Simulation summary

Crystal, Symmetry, Theory, Result
Mg4Ir2GeSi, P-6m2, r2SCAN meta-GGA, stiffness matrix element C11 257 GPa; stiffness matrix element C12 122 GPa; stiffness matrix element C13 47.2 GPa; stiffness matrix element C33 150 GPa; stiffness matrix element C44 70.6 GPa
4H-BaRhO3, P63/mmc, r2SCAN meta-GGA, average spin moment ms per Rh site including the moments it induces 0.99 μB
Hf6Si2P, P-62m, r2SCAN meta-GGA, volume per atom 18.4 A^3/atom
Ba₂CdNpS₅, Cmc2₁, r²SCAN+rVV10, average Bader volume per Ba atom 26.2 Å³; average Bader volume per Cd atom 19.4 Å³; average Bader volume per Np atom 19.4 Å³; average Bader volume per S atom 29.6 Å³
YNiRhGa2, P4/nmm, r2SCAN meta-GGA, plasma frequency 4.42 eV; √⟨v_F²⟩ 4.96 ×10⁵ m/s; ρλ 13.2 ×10⁻¹⁶ Ω m²; minimum plasma energy ħω_p 3.51 eV; highest plasma frequency ωp in any direction 4.81 eV; best-axis ρλ 11.1 ×10⁻¹⁶ Ω m²
Y5CS5, C2/m, r2SCAN meta-GGA, ε2 at 0.5 eV excluding the intraband (Drude) term 1.5; ε2 at 0.75 eV excluding the intraband (Drude) term 1.7; ε2 at 1 eV excluding the intraband (Drude) term 1.2; ε2 at 1.25 eV excluding the intraband (Drude) term 1.2; ε2 at 1.5 eV excluding the intraband (Drude) term 1.2; ε2 at 2 eV excluding the intraband (Drude) term 2.6
MgHfZn, P4/nmm, r2SCAN meta-GGA, N(EF) with SOC 0.49 per eV per atom; binding energy per atom relative to free atoms (SOC included) 3.19 eV per atom
Sr₂NiPtAl₄, Amm2, r2SCAN meta-GGA, L* 73; CIELAB a* 6; yellowness (b*) 5; C* (CIELAB color) 7
C₁₄H₁₉N₇, P-1, r²SCAN+rVV10 shifted to the HSE06 gap, "refractive index at 589 nm in a direction 41° from the b axis 1.67; refractive index for 589 nm light polarised at an angle of 33° to the a-axis 1.70; refractive index (589 nm, 39° from c) 1.72"
TiV₄Ir₅, Pmma, r2SCAN meta-GGA, "number of 3d electrons per titanium atom in filled states 2.9; titanium 3d band centre (filled states only, Fermi level at zero) -2.56 eV; number of 3d electrons per vanadium atom in filled states 3.9; vanadium 3d band centre (filled states only, Fermi level at zero) -2.35 eV; number of 5d electrons per iridium atom in filled states 7.9; iridium 5d band centre (filled states only, Fermi level at zero) -3.66 eV"
Pt2RhIn, I-4m2, r2SCAN meta-GGA, Pt 5d PDOS at EF (states/eV/Pt atom) 0.96; Rh 4d PDOS at EF (states/eV/Rh atom) 1.67; In 5s PDOS at EF (states/eV/In atom) 0.052; In 5p PDOS at EF (states/eV/In atom) 0.20
Zr₄AlGe, I422, r2SCAN meta-GGA, electronic DOS at the Fermi energy 0.75 per eV per atom